We ran RPBE//rev-vdW-DF2 on the reaction PF2* → PF* + F* on Rh(100) and found that its Ea from the adsorbed reactant is 0.46 eV.